Simulation summary

a-InGaZnO4, Zn atom (bonded to 5 O; 3.82 Å from the defect) at an O vacancy holding two H (charge 0; as two H on metals; the missing O was bonded to 1 Ga and 3 Zn; nearest metals Zn at 1.7 Å, Zn at 1.9 Å, Zn at 2.5 Å, Ga at 3.1 Å and In at 3.4 Å) / LAK on r2SCAN geometries (remark: such values missed their lab check; a learned potential made the glass) / ⁶⁷Zn quadrupole coupling constant (C_Q) -14.2 MHz